OH-terminated amorphous SiO2 (4.1 OH nm⁻²), ethanol adsorbed, 1.45 nm² of surface per supercell / r²SCAN+rVV10 (remark: not checked against measurements; one patch of a glass that a learned potential made; the slab has a lower form) / molecular E_ads, negative for exothermic adsorption -1.00 eV
tetragonal polymorph of Hf0.25Zr0.75O2 (P42/nmc), unstressed, disorder represented by a single Zr24Hf8O64 quasirandom cell / r²SCAN+rVV10 (remark: this method missed its lab check) / relative energy with respect to the ferroelectric Pca2_1 phase 40.3 meV per formula unit
cyclo[CH(O)CH2CHCHCHCH2CH2CH] adsorbed on Cu(111) / rev-vdW-DF2 / d_min(O–Cu), adsorbate O to surface Cu 1.99 Å / d_min(C–Cu), adsorbate C to surface Cu 2.03 Å / d(O–C) in the adsorbate 1.43 Å / longest C-C bond length in the adsorbate 1.54 Å
bare (100)-oriented silicon surface with asymmetric dimers in a primitive (2×2) pattern, reacted SiH(NMe2)3 (split into C4H13N2Si (on Si) and C2H6N (on Si)), surface concentration Γ = 0.85 nm⁻² / r²SCAN on r²SCAN+rVV10 geometries (remark: other products may be lower) / ΔE_vac relative to the adsorbate-free surface -1.47 eV
isolated Ti atom on a single WSe2 layer, unreacted with the surface / PBEsol (remark: the same calculation in r2SCAN+rVV10 missed its lab check) / binding energy relative to the free atom (positive = bound) 2.10 eV
SiF adsorbed on silicon-terminated C54-TiSi2(111) after deposition of 17.6 at./nm² of silicon, slab area 1.36 × 10⁻¹⁴ cm² per cell / r²SCAN+rVV10//rev-vdW-DF2 (remark: the same calculation in rev-vdW-DF2 missed its lab check on clean surfaces; the surface itself rearranges; the layer rearranges into a lower form than its reference; an adsorbed state may be short-lived; the layer has a lower arrangement that the search missed; the search may have missed a lower arrangement of the layer) / adsorption energy relative to that on the clean surface (positive = destabilized) -0.51 eV
InN (P63mc), Si on In's site at the I1 stacking fault on (0001), charge +1 / PBEsol on r²SCAN geometries (remark: not checked against measurements) / dopant segregation energy at the site closest to the fault plane, taken from the side of the polar fault with the lower dopant energy, negative values meaning segregation is favored 0.026 eV / dopant segregation energy at the most favorable site near the fault, taken from the side of the polar fault with the lower dopant energy, negative values meaning segregation is favored 0.006 eV
single Bi atom on freestanding monolayer h-BN with a divacancy / r²SCAN+rVV10 (remark: this method missed its lab check) / adsorption energy at the most stable site, relative to the isolated atom (positive = bound) 4.93 eV / E_TS − E_free atom for penetration through the sheet -2.26 eV / formation energy at the most stable site, referenced to bulk Bi -2.38 eV / energy change on moving one Bi atom from the bulk to the transition state for crossing the sheet 0.29 eV / energy at the global minimum site vs. adatom on the pristine sheet -4.75 eV / energy difference between the penetration transition state and an adatom on the pristine sheet, positive if the transition state is higher -2.08 eV
N substituting for O at the 180° domain wall on (110) in ferroelectric orthorhombic (Pca2_1) Hf0.5Zr0.5O2, with the tetragonal pattern reversed and the polar layers in register, cations ordered in planes that alternate along c, charge -1, defect at (0.25, 0.25, 0.25) of the non-polar parent's cell, 4-fold O site, one defect per 74 Å² of wall / LDA on r²SCAN+rVV10 geometries (remark: not checked against measurements; uncorrected for its images' field, which can attract the wall) / E_b to the domain wall (positive if attractive) -0.003 eV / abs(ΔE) between the two domains 0.021 eV
the gas-phase ion-pair formation e⁻ + CHF2OCH3 → CHF2⁻ + OCH3⁺ (rearranged) + e⁻, parent molecule: difluoromethyl methyl ether / r²SCAN-D4//ωB97X-D3(BJ) (remark: not checked against measurements) / reaction threshold energy from thermochemistry at 0 K 10.92 eV
hydrogen at the Σ9 (221)[1-10] symmetric tilt grain boundary in fcc iridium, 0.89 nm² per solute atom / RPBE (remark: only its sign in r2SCAN was checked against measurements) / free-surface minus interface segregation energy per solute atom (Rice-Wang, negative = embrittling), with the solute at its as-cleaved surface site -0.75 eV
IGZO (P2/m), interstitial sodium (Na_i) diffusion, with its cations ordered, path: the lowest for long-range travel along one line, charge +1 / HSE06 (remark: a rival form or path lies close; not checked against measurements) / lowest principal component of the activation elastic dipole tensor, transition state minus the orientation average of the ground state (positive if the crystal expands) -0.1 eV / middle eigenvalue of ΔP = P_saddle − ⟨P_ground state⟩, with ⟨ ⟩ the average over orientations (positive for lattice expansion) 6.0 eV / largest principal value of the saddle-point elastic dipole tensor relative to the orientationally averaged ground-state dipole tensor (positive for lattice expansion) 10.9 eV
alpha-alumina, antimony replacing aluminum, charge -3, spin 1/2, about C1 symmetry, nucleus: O with 4 Al at 1.82 to 2.00 Å, 3.0 Å from the atom with the most spin / HSE06 (remark: this charge is never the stable one) / ¹⁷O hyperfine coupling (A_xx + A_yy + A_zz)/3 -98.1 MHz / oxygen-17 anisotropic hyperfine constant b, defined by A∥ = a + 2b -7.37 MHz / quadrupolar coupling constant χ of oxygen-17 2.26 MHz / nuclear quadrupole coupling asymmetry η 0.11 / spin density integrated over the atom's Voronoi cell 0.083 electrons / s contribution to the site's PAW-sphere spin magnetisation 0.010 electrons
niobium trialuminide (I4/mmm), off-center H on the Al site, Al 4d site, D0_22 structure / PBEsol + defect scattering theory (remark: not checked against measurements; only the initial slope, as a whole at.% may add far less; may not be converged with the cell's size) / Tr(Δρ_0)/(3c) (c → 0) 76.9 μΩ cm per at.%
gas-phase dissociation AlCl(NMe3) → AlCl + NMe3 / B2GP-PLYP-D3(BJ)//ωB97X-D3(BJ) (remark: not checked against measurements) / BDE(0 K) 0.64 eV
gas-phase dissociative electron attachment e⁻ + V(O)Me → VMe + O⁻ / CCSD(T)//ωB97X-D3(BJ) (remark: not checked against measurements; some of this molecule's thresholds have a large triples correction) / reaction threshold energy from thermochemistry at 0 K 5.34 eV